* MgAl2O4 spinel [Fd-3m], -1% biaxial strain in the (001) plane: GGA-PBEsol density 3.580 g/cm³, mean distance to the nearest neighbour 1.916 Å, shortest distance from Al to its first shell of neighbours 1.913 Å, longest distance from Al to its first shell of neighbours 1.930 Å, strain normal to the (001) plane 1.137 % [observed: unstrained MgAl2O4 (spinel, Fd-3m): density 3.6 g/cm³ (296 K)]
* PbGe [F-43m, #216]: GGA-PBE density 7.002 g/cm³, mean distance to the nearest neighbour 2.783 Å, lattice constant a 6.427 Å, mean distance from the Pb site to its 4 nearest neighbours 2.783 Å